{"formula": "ScInY2O6", "sg": "R3, rhombohedral", "xc": "SevenNet-l3i5+D3(BJ) (machine-learned potential)", "elastic modulus C44 [GPa]": 62.38, "ν (Hill average)": 0.319, "longitudinal acoustic velocity (polycrystalline average) [km s⁻¹]": 6.536, "transverse sound velocity v_t of the polycrystalline aggregate [km s⁻¹]": 3.367, "θ_D from elastic constants [K]": 472.8}